With r²SCAN+rVV10//rev-vdW-DF2, we obtain for Hdmap adsorbed on Al-terminated NiAl(100) (Hdmap: 1-dimethylamino-2-propanol) (remark: the same calculation in rev-vdW-DF2 missed its lab check on binding energies) a free energy of adsorption with harmonic vibrational contributions at 200 °C and 10 Pa of -0.34 eV, a free energy of adsorption with harmonic vibrational contributions at 300 °C and 10 Pa of -0.04 eV and a free energy of adsorption with harmonic vibrational contributions at 400 °C and 10 Pa of 0.25 eV.